DFT results

## YbPb (P4/mmm)
DFT-r2SCAN results
a-axis resistivity at 300 K: 12 μΩ-cm
c-axis resistivity at 300 K: 30 μΩ-cm